Computed values

chromic chloride in R-3c by GGA-PBEsol => minimum optical phonon frequency ω_min at the Γ point (imaginary modes negative) 116.4 cm^-1
AgIn3As2S2 in P-4m2, at 4.5 GPa by MACE-MPA-0 (machine-learned potential) => atomic volume 25.7 Å3/atom
chalcopyrite magnesium silicon arsenide by GGA-PBEsol => atomic volume 23.4 Å3/atom
CsSr2NaCl6 in R3 by GGA-PBEsol => calculated lowest direct band-gap energy E_dir 5.108 eV
BaPtGe3 in I4mm by HISS+SOC => calculated energy gap 0.00 eV
Al4PAs2Sb in R3m by GFN1-xTB (tight binding) => atomic volume 22.3 Å3/atom
xenon(II) fluoride in I4/mmm, at 6 GPa by PET-OMAD-S+D3(BJ) (machine-learned potential) => atomic volume 16.5 Å3/atom
ordered Sc2In0.5Al0.5 in P-6m2 by MACE-MPA-0 (machine-learned potential) => bulk modulus B 68 GPa
ordered Mg0.75Hg0.25O in P3m1 by r²SCAN => heat of formation -2.20 eV/atom
Ni2Nb2Y in I4/mmm by r²SCAN (remark: without LO-TO splitting) => highest Γ-point phonon frequency 243 cm^-1
ZnPtSr in P63/mmc by SevenNet-l3i5 (machine-learned potential) => atomic volume 23.8 Å3/atom
L12 Ru3Nb in Pm-3m, -1.6% biaxial strain in the (111) plane by r²SCAN => atomic volume 14.2 Å3/atom
CdMn2V in Cmmm by GGA-PBEsol (remark: doubtful) => electronic DOS in a window of about ±0.4 eV centered on the Fermi energy 0.719 states/eV per atom, spin polarisation of the electronic states near the Fermi level -26.29 %, largest normal-mode wavenumber at the simulation cell's Brillouin-zone center 286.1 cm^-1, maximum local spin moment 2.117 Bohr magnetons
Y2SrSe4 in Fd-3m by r²SCAN (remark: without LO-TO splitting) => highest Γ-point phonon frequency 214 cm^-1
RuO2 in Pa-3 by r²SCAN => electronic DOS in a window of about ±0.4 eV centered on the Fermi energy 0.518 states/eV per atom
Be4Zn4S7Se in P3m1 by HSE => calculated lowest direct band-gap energy E_dir 4.117 eV